| formula | case | theory | remark | stable charge state q at E<sub>F</sub> = E<sub>V</sub> (Al<sub>0.25</sub>Ga<sub>0.75</sub>N) [e] | lowest-energy charge state with the Fermi level at the Al<sub>0.25</sub>Ga<sub>0.75</sub>N CBM [e] |
|---|---|---|---|---|---|
| an N dangling bond (backed by two Si and one Ga) near the interface of Si3N4 on the polar faces of Al0.25Ga0.75N | 1.1 Å into the amorphous Si3N4 from interface 1, the metal face, (0001), of Al0.25Ga0.75N against Si3N4 | HSE | one site in one model; shallow levels aren't counted | 1 | -1 |
| an O vacancy near the interface of Al2O3 on Al0.25Ga0.75N(0001) | 4.7 Å into the amorphous Al2O3 from interface 2, the N face, (000-1), of Al0.25Ga0.75N against Al2O3, at a site bonded to 3 Al | TASK | one site in one model; shallow levels aren't counted; a lower structure may be missing | 2 | 0.00 |